Calculated properties

Formula, Case, Method, Result
Ru(acac)(CO) adsorbed on Al-terminated RuAl(100), acac: acetylacetonate, rev-vdW-DF2, nearest surface Al distance from adsorbate Ru 2.33 Å; nearest surface Al distance from adsorbate O 1.79 Å; longest ruthenium-carbon bond length in the adsorbate 2.26 Å; longest carbon-carbon bond length in the adsorbate 1.51 Å; longest carbon-oxygen bond length in the adsorbate 1.35 Å
RuCp2 adsorbed on bare α-Al2O3(0001), "coverage 0.73 per nm², intact", r2SCAN+rVV10, "minimum Ru-Al distance between adsorbate Ru and surface Al 2.88 Å; largest Ru-C bond length change, adsorbed minus free molecule 0.044 Å; largest C-C bond length change upon adsorption 0.014 Å"